Task: estimate the PBE result for substitutional Nb on the Re site in BaReO3 (No. 221) (dopant: Nb, 12.5%).
Answer: density of states within about 0.4 eV of the Fermi level 0.511 states/eV per atom

Q: What does r2SCAN give for substitutional Al on the Zn site (6-fold site) in CaZn5 (No. 191) (dopant: Al, 10%) (remark: doubtful)?
A: The density of states within about 0.4 eV of the Fermi level is 0.298 states/eV per atom.

Task: estimate the PBE result for trigonal barium disilicide.
Answer: density of states within about 0.4 eV of the Fermi level 0.330 states/eV per atom

Q: What does PBE give for substitutional Zr on the Hf site (next to 4 N and 2 O) in Hf5N5O2 (No. 12) (substitution level 1/15)?
A: The density of states within about 0.4 eV of the Fermi level is 0.111 states/eV per atom.